First-principles data

* MgZn2-type ScRe2: r2SCAN, for the best-conducting or the mean polarisation energy of the lowest-lying plasmon mode for the most conducting or the mean polarization 21.25 eV
* cubic Mg2PdSb (No. 225), wavelength: 633, thickness: 10: PBEsol, for the best-conducting or the mean polarisation energy of the lowest-lying plasmon mode for the most conducting or the mean polarization 14.14 eV, interband onset energy (interband ε₂ = 1, best-conducting or average polarisation) 0.38 eV
* Na7InS3 (P-3m1): r2SCAN+rVV10, for the best-conducting or the mean polarisation energy of the lowest-lying plasmon mode for the most conducting or the mean polarization 1.05 eV
* tetragonal ScTi2PtN (No. 140): r2SCAN+rVV10, for the best-conducting or the mean polarisation energy of the lowest-lying plasmon mode for the most conducting or the mean polarization 13.26 eV
* hexagonal SrTlIn (No. 186): r2SCAN, for the best-conducting or the mean polarisation energy of the lowest-lying plasmon mode for the most conducting or the mean polarization 10.14 eV
* cubic LiMg (No. 227): r2SCAN, for the best-conducting or the mean polarisation energy of the lowest-lying plasmon mode for the most conducting or the mean polarization 9.79 eV
* LiMg2In (P4/mmm): r2SCAN, for the best-conducting or the mean polarisation energy of the lowest-lying plasmon mode for the most conducting or the mean polarization 11.20 eV
* orthorhombic LiMg2HgCd2 (No. 51), wavelength: 250, thickness: 10: PBEsol, for the best-conducting or the mean polarisation energy of the lowest-lying plasmon mode for the most conducting or the mean polarization 8.64 eV